First-principles data

LDA gives a neutral Te vacancy (site 4 of 5) in CdHg2Zn2Te5 in Cm (30-atom cell, from the pure elements) (remark: doubtful: it includes the strain energy of another functional's geometry) a defect formation energy of 2.04 eV.

PBEsol predicts that a neutral vacancy on the Ge sublattice (site 1 of 6) in Ge$_6$SiC in P1 (32 atoms per supercell) has a max. displacement of host atoms of 0.477 Å.

HSE06 predicts that the (10-11) surface of Cr2Pd2C in R-3m (7.2 Å film) has a N(E) within ~0.2 eV of E$_F$ of 0.345 states/eV per atom, a spin polarization P close to the Fermi level of 36.50 % and a maximum site-projected spin moment of 2.950 μ_B.

SevenNet-l3i5 (machine-learned potential) gives substitutional In on the vanadium site (6-fold site) in Mo$_2$V$_2$STe$_7$ in P3m1 (site fraction 1/6) (remark: doubtful: it includes the strain energy of another functional's geometry) a substitution energy of 1.55 eV.

PBEsol gives BaSrVO$_4$ in Cmcm a N(E) within ~0.4 eV of E$_F$ of 0.322 states/eV per atom, a spin polarization P close to the Fermi level of 69.90 %, a maximum site-projected spin moment of 0.716 μ_B and an energy relative to the composition-weighted average of Sr$_2$VO$_4$ and Ba$_2$VO$_4$ in their I4/mmm forms of 14.40 meV atom⁻¹.

PET-OMat-S (machine-learned potential) gives a neutral Te-on-S antisite in a sheet of In3Ga3STe5 (60-atom cell, from the pure elements) a defect formation energy of 0.24 eV.

PBEsol gives KMg$_2$Cd$_2$As$_3$ (11$\bar{2}$0) in R$\bar{3}$m (6.6 Å slab) an ionization energy of 4.49 eV.

MACE-MPA-0 (machine-learned potential) predicts that HfTa2Al2 in P4/mbm has a single-crystal elastic constant C44 of 118.5 GPa, a polycrystalline Poisson's ratio ν (Hill average) of 0.304, a v$_L$ (polycrystal) of 5.065 km/s, a S-wave velocity of the polycrystalline material of 2.689 km/s and a Θ$_D$ (elastic) of 343.9 K.

OFR2 gives ordered W$_{0.25}$Mo$_{0.75}$Ru in P$\bar{6}$m2 a N(E) within ~0.2 eV of E$_F$ of 0.885 states/eV per atom.

r2SCAN gives a neutral vacancy on the Au sublattice (site 2 of 4) in Au$_7$In$_6$Sb$_2$ in P$\bar{3}$m1 (supercell size: 45 atoms, reference: pure elements) (remark: doubtful) a defect formation energy of 0.41 eV.

r2SCAN+D3(BJ) gives a 2D sheet of ordered NiTe$_{0.5}$Se$_{1.5}$ in R$\bar{3}$m (1L) a mean distance to the closest neighbouring atom of 2.400 Å, an out-of-plane distance between the outermost atoms of 3.040 Å and a unit-cell edge length a of 7.064 Å.

r2SCAN gives the (001) surface of Ba2PN3 in P-1 (6.3 Å film) an ionization energy of 1.24 eV.

HSE06 gives a neutral C interstitial in Mg6GaSn in P4/mmm (32-atom cell) a N(E) within ~0.4 eV of E$_F$ of 0.318 states/eV per atom.

r2SCAN predicts that Rh$_3$Cu (11$\bar{2}$0) in R$\bar{3}$m (6.7 Å slab) has a N(E) within ~0.2 eV of E$_F$ of 1.472 states/eV per atom.

PBEsol predicts that Cr$_2$Mn (0001) in P$\bar{3}$m1 (12.2 Å slab) (remark: doubtful) has an E$_{surf}$ of 3.62 J m⁻².

r2SCAN predicts that CsNaZnS$_2$ (100) in C2/c (10.0 Å slab) has an EA of 2.67 eV.